First-principles data

Q: What does r²SCAN give for Sr2Cr3O8 (C2/m, no. 12)?
A: The magnetization M is 0.5 μB per atom.

Q: What does PBE give for Hf2TiCrN4 (P2/m, no. 10)?
A: The magnetization M is 0.1 μB per atom.

Task: estimate the PBEsol result for BiFeO3 (R3m, no. 160) (12 GPa).
Answer: magnetization M 0.5 μB per atom
Experimentally, BiFeO3 (perovskite) has a saturation moment per atom of 0.01 μB (in a saturating field, 5 K, weak ferromagnetism of canted antiferromagnet, epitaxial film, SQUID magnetometry).

Task: estimate the PBE+U result for CdFeSi2O6 (C2/c, no. 15).
Answer: magnetization M 0.4 μB per atom

Q: What does AM05 give for Co3Pd2Ge2Si3 (Cmmm, no. 65) (lattice parameters set to Ru3Pd2Ge2Si3 values)?
A: The magnetization M is 0.1 μB per atom.

Q: What does PBEsol give for PdCo2 (P-3m1)?
A: The magnetization M is 1.2 μB per atom.

Task: estimate the PBE+D3(BJ) result for VSnS2Se2 (P3m1, no. 156) (under biaxial strain of +2.25% in the (0001) plane).
Answer: magnetization M 0.2 μB per atom

Task: estimate the PBE result for MnBC (P-6m2, no. 187).
Answer: magnetization M 1.2 μB per atom